BiSbTe2Se (R3m) was studied in r2SCAN+D4, where its enthalpy of formation equals -0.3 eV atom⁻¹. Within HSEsol, Cu₃PS₄ (No. 215) is found to have an enthalpy of formation of -0.4 eV atom⁻¹. Li5SrBeN3 (C2/m) was studied in r2SCAN, where its enthalpy of formation equals -0.6 eV atom⁻¹. Within r2SCAN, LaCu3Te3 (R-3) is found to have an enthalpy of formation of -0.7 eV atom⁻¹. Within r2SCAN, spinel Al₂CdSe₄ is found to have an enthalpy of formation of -0.9 eV atom⁻¹. VWSe2Cl2 (P3m1) was studied in r2SCAN+rVV10, where its enthalpy of formation equals -1.2 eV atom⁻¹. LiSb(BO3)2 (P63/m) was studied in PBEsol, where its enthalpy of formation equals -2.1 eV atom⁻¹. Pt₂LaKO₆ (No. 12) was studied in r2SCAN+rVV10, where its enthalpy of formation equals -1.5 eV atom⁻¹. Within PBE, LuBiBr6 (R3) is found to have an enthalpy of formation of -1.3 eV atom⁻¹. Within HSE06, AlLuO₃ (No. 167) is found to have an enthalpy of formation of -3.4 eV atom⁻¹. Co₂K₂O₅ (No. 43) was studied in r2SCAN+U, where its enthalpy of formation equals -1.2 eV atom⁻¹. Within r2SCAN+D3, NOCl₂ (No. 4) is found to have an enthalpy of formation of -0.1 eV atom⁻¹. NbRb₂ClF₆ (No. 42) was studied in HSE06+D3, where its enthalpy of formation equals -3.0 eV atom⁻¹. Gd3Ta4Ge4 (I4/mmm) was studied in r2SCAN, where its enthalpy of formation equals -0.6 eV atom⁻¹. KNaCu4P2 (R3m) was studied in HSE06, where its enthalpy of formation equals -0.3 eV atom⁻¹. FeScGe (No. 189) was studied in r2SCAN, where its enthalpy of formation equals -0.6 eV atom⁻¹.